FrSeH (I4/m)
functional: r2SCAN+rVV10
principal EFG component Vzz at the H site: 1.57 ×10²¹ V/m²
η of the EFG at H: 0.00
magnitude of e²qQ/h at the H site: 0.108 MHz
highest NQR transition frequency for H: 0.081 MHz
principal EFG component Vzz at the Se site: 40.7 ×10²¹ V/m²
η of the EFG at Se: 0.07

ternary skutterudite Ge3Ir2Se3 (R-3)
functional: r2SCAN
shear modulus G: 76.9 GPa
modulus of elasticity: 190 GPa
Poisson coefficient: 0.24
D_calc: 8.73 g/cc
B: 120 GPa
universal elastic anisotropy (AU): 0.05
expt.: IrGe1.5Se1.5 (alloy, skutterudite-type): density 8.89 g/cm³ (298 K, X-ray diffraction)

reidite (ZrSiO4)
functional: r2SCAN
C11: 449 GPa
C12: 197 GPa
C13: 156 GPa
C33: 335 GPa
C44: 98.4 GPa
C66: 149 GPa

PaKSb2 (R-3m, #166)
functional: r2SCAN+rVV10
in-plane (ab) electron effective mass: 16 mₑ
effective electron mass in the c direction: 6.2 mₑ